Calculated properties

barium calcium selenide (Ba<sub>3</sub>CaSe<sub>4</sub>) (Cmmm, orthorhombic) was studied in DFT (r2SCAN), where its heat of formation equals -2.33 eV per atom.

CaMnCr4Se8 (F-43m) (+0.5% uniaxial strain along [111]) was studied in HLE16, where its magnetic moment equals 1.21 Bohr magnetons per atom.

Ir2RhPt (I-4m2) was studied in HSEsol, where its DOS within ~0.2 eV of E<sub>F</sub> equals 0.775 states/eV per atom and its average Fermi velocity equals 5.954 10⁵ m/s.

Within rSCAN, aluminum boride (AlB<sub>2</sub>) (P6/mmm, hexagonal) (uniaxially strained by +0.5% along [0001]) is found to have a DOS within ~0.2 eV of E<sub>F</sub> of 0.117 states/eV per atom.

Within hybrid DFT (HSE06), Pt<sub>3</sub>Rh intermetallic (Pm-3m, cubic) (under 4 GPa pressure) is found to have a V/N of 14.5 Å³/atom.

CsRbGeCl<sub>4</sub> (I4mm, tetragonal) was studied in hybrid DFT (HSE06), where its heat of formation equals -1.57 eV per atom.

Within DFT (r2SCAN), CsAuSe<sub>2</sub>O<sub>8</sub> (P-1, triclinic) is found to have a V/N of 17.3 Å³/atom.

Within LAK, chromium tungsten silicide (Cr<sub>3</sub>WSi<sub>8</sub>) (C222, orthorhombic) (remark: doubtful: it includes the strain energy of another functional's geometry) is found to have a heat of formation of -0.01 eV per atom.

Within PBEsol+D3, Zn<sub>2</sub>SeCl<sub>2</sub> (P-3m1, trigonal) is found to have a V/N of 19.4 Å³/atom.

Within DFT-LDA, Pt<sub>8</sub>B<sub>3</sub>C (P422, tetragonal) (using the Fe<sub>8</sub>B<sub>3</sub>C cell parameters) is found to have a theoretical E<sub>gap</sub> of 0.00 eV.

Within r²SCAN+SOC, CdZn<sub>3</sub>S<sub>2</sub>Te<sub>2</sub> (R3m, rhombohedral) (remark: doubtful: it includes the strain energy of another functional's geometry) is found to have a heat of formation of -0.65 eV per atom.

Hf<sub>2</sub>ZrS<sub>4</sub>Se<sub>2</sub> (P3m1, trigonal) was studied in HSE06+D3(BJ), where its heat of formation equals -1.75 eV per atom.

Ta<sub>2</sub>W<sub>4</sub>Ti intermetallic (R-3m, rhombohedral) was studied in PET-OMat-S (machine-learned potential), where its C<sub>44</sub> equals 69.11 GPa, its Voigt-Reuss-Hill Poisson ratio ν<sub>VRH</sub> equals 0.371, its polycrystalline longitudinal sound velocity equals 4.399 km s⁻¹, its polycrystalline shear wave velocity equals 1.993 km s⁻¹ and its Debye temperature derived from elastic moduli equals 261.8 K.

Al<sub>2</sub>Te<sub>4</sub>Se (I4/m, tetragonal) was studied in DFT (PBEsol), where its harmonic mean of the directional hole effective masses equals 0.343 m_0, its Voigt–Reuss–Hill shear modulus equals 20.26 GPa, its VRH-averaged elastic modulus E equals 47.52 GPa, its C<sub>11</sub> equals 52.94 GPa, its C<sub>12</sub> equals -0.76 GPa and its C<sub>13</sub> equals 11.37 GPa.

silver gallium aluminum oxide (Ag<sub>2</sub>GaAlO<sub>4</sub>) (I-4, tetragonal) was studied in hybrid DFT (HSE06), where its theoretical E<sub>gap</sub> equals 2.00 eV.

copper bismuth sulfide (Cu<sub>3</sub>BiS<sub>4</sub>) (P-43m, cubic) was studied in PET-OMAD-S (machine-learned potential), where its polycrystalline longitudinal sound velocity equals 4.051 km s⁻¹, its polycrystalline shear wave velocity equals 1.469 km s⁻¹ and its Debye temperature derived from elastic moduli equals 183.9 K.

Within DFT (PBEsol), Pt4Pd6LiAg (I4/mmm) is found to have a DOS within ~0.4 eV of E<sub>F</sub> of 1.255 states/eV per atom, a Voigt–Reuss–Hill shear modulus of 62.16 GPa, a VRH-averaged elastic modulus E of 167.9 GPa, a C<sub>11</sub> of 240.5 GPa, a C<sub>12</sub> of 170.4 GPa and a C<sub>13</sub> of 159.8 GPa.

Ge<sub>8</sub>SSe<sub>3</sub>Te<sub>4</sub> (R-3m, rhombohedral) was studied in DFT (PBEsol) (remark: doubtful: the gap is so narrow that the bands may be crossed or inverted), where its theoretical E<sub>gap</sub> equals 0.02 eV.

Within PET-OMAD-S (machine-learned potential), Ta3MoW4 (P4/mmm) is found to have a heat of formation of -0.07 eV per atom.

NbAlCo4 (F-43m) was studied in hybrid DFT (HSE06), where its DOS within ~0.2 eV of E<sub>F</sub> equals 0.564 states/eV per atom.

Within DFT (PBEsol), pilsenite (Bi4Te3) (R-3m) is found to have a lattice parameter along the a axis of 4.441 Å, a unit-cell parameter c of 41.46 Å, a mass per unit volume of 8.574 g cm⁻³ and an average nearest-neighbour interatomic distance of 3.094 Å. Experiment gives Bi4Te3 (R-3m) a = 4.451, c = 41.888 Å (pilsenite) and a density of 8.45 g/cm³ (pilsenite).

Within B3LYP, nickel tin oxide (NiSnO<sub>3</sub>) (R-3, rhombohedral) is found to have a lowest ω<sub>opt</sub>(Γ) (< 0 if imaginary) of 143.1 cm^-1.

Within DFT-LDA, InAl<sub>4</sub>As<sub>4</sub>Sb (R3m, rhombohedral) is found to have a harmonic mean of the directional hole effective masses of 0.224 m_0.

Ag2BrCl (Cmmm) was studied in DFT (PBEsol), where its avg. distance from Br to its 4 NNs equals 2.660 Å.

Within DFT (PBEsol), strontium zinc silicide (SrZnSi) (P6<sub>3</sub>/mmc, hexagonal) is found to have a DOS within ~0.2 eV of E<sub>F</sub> of 0.243 states/eV per atom.

Within MN15-L, HfMo<sub>2</sub>SiC<sub>4</sub> (P3m1, trigonal) (using the TiMo<sub>2</sub>SiC<sub>4</sub> cell parameters) is found to have a DOS within ~0.2 eV of E<sub>F</sub> of 0.192 states/eV per atom.

Within rev-vdW-DF2, RbAlPH (P6<sub>3</sub>mc, hexagonal) (-3% biaxial strain parallel to (0001)) is found to have a V/N of 21.0 Å³/atom.

magnesium ruthenium oxide (MgRuO<sub>4</sub>) (Pnc2, orthorhombic) (-0.8% biaxial strain parallel to (001)) was studied in r²SCAN-L, where its theoretical E<sub>gap</sub> equals 0.00 eV.

Within HISS, Ti<sub>6</sub>AgAu intermetallic (Pm-3, cubic) is found to have a bulk modulus K of 148 GPa.

strontium calcium ruthenium nitride (Sr<sub>3</sub>Ca<sub>5</sub>Ru<sub>2</sub>N<sub>8</sub>) (P1, triclinic) was studied in hybrid DFT (HSE06), where its V/N equals 16.2 Å³/atom.

Within DFT (r2SCAN), barium nickel copper arsenide (Ba<sub>2</sub>NiCuAs<sub>2</sub>) (P-6m2, hexagonal) (using the Ba<sub>2</sub>NiAuAs<sub>2</sub> cell parameters) is found to have a ρλ perpendicular to the c-axis of 18.23 10⁻¹⁶ Ω m².

CdHg<sub>2</sub>ZnTeS<sub>3</sub> (Amm2, orthorhombic) (+6.75% shear, axes [010] and [001]) was studied in DFT (r2SCAN), where its total energy per atom referenced to zero strain equals 10.38 meV/atom and its shear stress equals 1.867 GPa.